DFT results

BEEF-vdW run on β-YPS (C2/m), Sc_Y, 1 in 6 finished: substitutional energy = 0.5 eV
SCAN+rVV10 run on Hf₁₀In₃Sb₃ (P-62m), Sn_In, 1 in 6 (remark: doubtful: it includes the strain energy of another functional's geometry) finished: substitutional energy = -0.5 eV
PET-MAD-S 1.6 (machine-learned potential) run on Cd₅Hg₃S₄Se₄ (R3m), P_Se (site 2 of 4), 1 in 12 finished: substitutional energy = 1.3 eV
PBEsol run on Ag₃Ga₂AlSe₆ (I-4), Sn_Ga (site 2 of 3), 1 in 4 finished: substitutional energy = 1.2 eV
LDA run on Ag₂HgSiS₄ (Pmn2₁), Zn_Hg, 1 in 4 (remark: doubtful: it includes the strain energy of another functional's geometry) finished: substitutional energy = -1.2 eV
r²SCAN+SOC run on Y2ScZn (P4mm), Zr substituting for Y (next to 1 Sc, 8 Y and 4 Zn), 1 in 16 (remark: doubtful: it includes the strain energy of another functional's geometry) finished: substitutional energy = 0.5 eV
HSE06 run on AuIn₂ (P31m), Pd_Au (site 1 of 2), 1 in 9 (remark: doubtful: it includes the strain energy of another functional's geometry) finished: substitutional energy = -0.9 eV
PBEsol run on Y₅Sb₃ (P6₃/mcm), La_Y (15-fold site), 1 in 20 finished: substitutional energy = 0.1 eV
HSE06 run on RaAgSF (P4/nmm), Cd_Ag, 1 in 8 (remark: doubtful: it includes the strain energy of another functional's geometry) finished: substitutional energy = 0.9 eV
r2SCAN run on L12 Pt₃Sn, Ge_Pt, 1 in 24 finished: substitutional energy = 1.8 eV
r2SCAN run on Ga₄NP₂Sb (Pmm2), Te_Sb, 1 in 4 finished: substitutional energy = -0.3 eV
PET-OMat-S (machine-learned potential) run on Ba₃ScTi₂O₉ (P-3m1), Sn_Ti, 1 in 4 finished: substitutional energy = 4.5 eV